Computed values

Within r2SCAN+rVV10, In substituting for Sn in a sheet of SnSb2Te4 (1 in 4) (remark: doubtful) is found to have a net spin magnetization integrated over the cell of 0.967 Bohr magnetons.